Calculated properties

Task: estimate the r2SCAN+rVV10 result for tetragonal CsAgCl2.
Answer: in-plane (ab) hole effective mass 1.1 m_0

Q: What does r²SCAN give for LaNi2B2C [I4/mmm]?
A: The rigidity modulus is 69.6 GPa, the elastic modulus is 184 GPa, the Poisson ratio (ν) is 0.32, the crystallographic density Dx is 6.90 g/cm3, the incompressibility K is 174 GPa and the universal elastic anisotropy index is 0.25.

Q: What does r²SCAN give for PdCu2Au [I4/mmm, no. 139]?
A: The optical dielectric constant (real part, 633 nm) is -10 and the imaginary dielectric function ε2(633 nm) is 16.

Task: estimate the r²SCAN result for Ca2Cu4InGa3 [P-4m2].
Answer: interband part of Im ε(ω) at a photon energy of 0.5 eV 94, interband part of Im ε(ω) at a photon energy of 0.75 eV 50, interband part of Im ε(ω) at a photon energy of 1 eV 32, interband part of Im ε(ω) at a photon energy of 1.25 eV 22, interband part of Im ε(ω) at a photon energy of 1.5 eV 21 and interband part of Im ε(ω) at a photon energy of 2 eV 15

Task: estimate the r2SCAN+rVV10 result for CuSb2 [P-3m1, no. 164].
Answer: average partial charge on copper by Bader partitioning -0.20 e and average partial charge on antimony by Bader partitioning 0.10 e

Task: estimate the r²SCAN result for La4Rh2Cu [Cm, no. 8].
Answer: shortest La–Rh distance 2.86 angstrom, shortest Rh–Cu distance 2.93 angstrom and shortest La–Cu distance 2.98 angstrom

Q: What does r²SCAN give for HfCuZn [Immm, no. 71]?
A: The reflectance at a wavelength of 450 nm is 48 %, the reflectance at a wavelength of 550 nm is 59 %, the reflectance at a wavelength of 633 nm is 61 % and the reflectance at a wavelength of 650 nm is 60 %.

Task: estimate the r²SCAN result for Ag2Au9Ga [P4/mmm].
Answer: absorption cross section per unit volume of a small sphere in water from 400 to 700 nm 28 μm²/μm³ and absorption cross section per unit volume of a small sphere in water from 700 to 1350 nm 1.7 μm²/μm³

Q: What does r2SCAN+U give for Li3FeHP2O8 [P-1, no. 2]?
A: The main component Vzz of the EFG tensor at P is 2.22 ×10²¹ V/m² and the asymmetry parameter of the electric field gradient at P is 0.44.

Q: What does r²SCAN give for PdAg6Zn10 [P-31m, no. 162]?
A: The interband part of Im ε(ω) at a photon energy of 0.5 eV is 153, the interband part of Im ε(ω) at a photon energy of 0.75 eV is 64, the interband part of Im ε(ω) at a photon energy of 1 eV is 38, the interband part of Im ε(ω) at a photon energy of 1.25 eV is 27, the interband part of Im ε(ω) at a photon energy of 1.5 eV is 22 and the interband part of Im ε(ω) at a photon energy of 2 eV is 16.

Q: What does r2SCAN+rVV10 give for Y3RhTe [P21/m]?
A: The interband part of Im ε(ω) at a photon energy of 0.5 eV is 47, the interband part of Im ε(ω) at a photon energy of 0.75 eV is 24, the interband part of Im ε(ω) at a photon energy of 1 eV is 23, the interband part of Im ε(ω) at a photon energy of 1.25 eV is 17, the interband part of Im ε(ω) at a photon energy of 1.5 eV is 14 and the interband part of Im ε(ω) at a photon energy of 2 eV is 9.0.

Q: What does r2SCAN+rVV10 shifted to the HSE06 gap give for C6H16N2O7P2Zn [P-1]?
A: The lowest photon energy with direct absorption coefficient α_dir ≥ 1 μm⁻¹ is 7.18 eV, the calculated absorption onset energy minus bandgap is 0.35 eV, the lowest photon energy with direct absorption coefficient α_dir ≥ 10 μm⁻¹ is 7.78 eV, the direct contribution to the absorption coefficient at 589 nm is 0.00 per μm and the ideal PCE at 0.5 μm absorber thickness (direct transitions only) is 0.0 %.

Q: What does r²SCAN give for MgAg8Sn2 [C2/m, no. 12]?
A: The main component Vzz of the EFG tensor at Mg is -0.21 ×10²¹ V/m², the asymmetry parameter of the electric field gradient at Mg is 0.74, the magnitude of the Mg quadrupole coupling constant is 1.03 MHz, the highest Mg NQR frequency is 0.284 MHz, the main component Vzz of the EFG tensor at Sn is 3.25 ×10²¹ V/m² and the asymmetry parameter of the electric field gradient at Sn is 0.82.

Task: estimate the r²SCAN result for PdSnSb [F-43m, no. 216].
Answer: V/N 23.4 Å³/atom

Task: estimate the r2SCAN+U result for Fe(BF4)F [C2/c].
Answer: crystallographic density Dx 2.93 g/cm3

Q: What does r²SCAN give for Sc8HfZr2 [C2/m, no. 12]?
A: The average partial charge on scandium by Bader partitioning is 0.61 e, the average partial charge on hafnium by Bader partitioning is -1.88 e and the average partial charge on zirconium by Bader partitioning is -1.49 e.